{"compound": "3C-SiC (F-43m) with Al on 6.25% of the Si sites (3.0×10²¹ cm⁻³)", "system": "periodic array of neutral dopants, at the undoped r2SCAN lattice, no spin-orbit coupling", "method": "HSE06 on r2SCAN geometries", "remark": "not checked against measurements", "folding-corrected band slope dE/dk at the Fermi surface relative to the undoped band's": 0.97, "Bloch character of the unfolded band at the Fermi energy [%]": 78, "relative Al weight in the band's Fermi-surface states [%]": 4.3, "replaced-atom character of the undoped band at the Fermi surface [%]": 1.8}
{"compound": "self-trapped holes (a peroxide at charge +2) in amorphous In-Ga-Zn oxide (In:Ga:Zn = 2:1:1)", "system": "on atoms within a few Å of an O site at the top of the valence band, originally bonded to Zn at 1.98 Å, In at 2.15 Å, In at 2.17 Å, In at 2.32 Å, Fermi level at the conduction band minimum, against the perfect film", "method": "HSE06 (relaxed in HSE06)", "remark": "a learned potential made the glass; not checked against measurements, and a related check on crystals missed; one site in one model; a lower form of another sort isn't counted", "formation energy of the defect in the +1 charge state [eV]": 1.75}
{"compound": "a-InGaZnO4", "system": "O atom (bonded to 3 In and 1 Ga; 3.29 Å from the defect) at interstitial H (charge -1; as H on metal; nearest metals Zn at 1.7 Å, In at 1.9 Å, Zn at 2.4 Å, In at 3.1 Å and Ga at 3.5 Å)", "method": "LAK on r2SCAN geometries", "remark": "such values missed their lab check; a learned potential made the glass; usually not the lowest form at this charge; the sign means little, as η is near 1", "C_Q(¹⁷O) [MHz]": 2.14}
{"compound": "O at an interstitial site in amorphous In-Ga-Zn oxide (In:Ga:Zn = 3:1:1 at. ratio)", "system": "charge -1, with O bonded to In at 2.27 Å, In at 2.36 Å, Zn at 2.45 Å, In at 2.50 Å", "method": "DFT-r2SCAN", "remark": "a learned potential made the glass", "Bader charge on that O atom [e]": -0.88}